When a (11-20)-oriented F6FrRh surface (R-3, no. 148) (8.0 Å thick layer) is calculated with DFT-PBEsol, the work function is 7.3 eV. When the (100) surface of Zn7Al (I4/mmm) (5.8 Å film) is calculated with DFT-PBEsol, the work function is 4.4 eV. We ran rMS-RPBEl on the (100) surface of LaPdAgSn2 (P4/nmm) (6.8 Å film) and found that its work function is 3.7 eV. When a (010)-oriented Al3La2MgPt2 surface (Cm, no. 8) (8.7 Å thick layer) is calculated with DFT-PBEsol, the work function is 3.7 eV. We ran hybrid DFT (HSE06) on a (110)-oriented CoTa8 surface (I4/mmm, no. 139) (13.5 Å thick layer) and found that its work function is 5.0 eV. We ran r2SCAN+rVV10 on a (010)-oriented Al2Au4Sr3 surface (C2/m, no. 12) (9.1 Å thick layer) and found that its work function is 3.3 eV. When a (110)-oriented Heusler InPd2Sc surface (4.6 Å thick layer) is calculated with DFT-PBEsol, the work function is 3.9 eV. When a (110)-oriented Mo2RuV3 surface (P4/mmm, no. 123) (6.4 Å thick layer) is calculated with DFT-PBEsol, the work function is 4.8 eV.